Calculated properties

r2SCAN+rVV10 gives the (01-18) surface plane of Li2Sn2S3 in R-3m a surface energy of 0.4 J/m². PBEsol predicts that the (10-2) surface of VCr3B8 in Pm (no spin) has a surface energy of 3.4 J/m². r2SCAN predicts that the (110) surface plane of Nb6RhAl in Pm-3 has a surface energy of 2.6 J/m². r2SCAN gives the (01-12) surface plane of SrIn2SnO6 in R3 a surface energy of 1.2 J/m². r2SCAN gives the (100) surface plane of Li2Al4NbVN8 in P2_1 a surface energy of 1.8 J/m². r2SCAN predicts that the (110) surface plane of MgNi in P4/mmm (spin polarization neglected) has a surface energy of 1.4 J/m². r2SCAN+rVV10 predicts that the (301) surface of BiAsSe3 in Pnma has a surface energy of 0.3 J/m². r2SCAN predicts that the (201) surface plane of Bi4AsO4Te in Cmmm (remark: perhaps lowered by a distortion) has a surface energy of 0.3 J/m².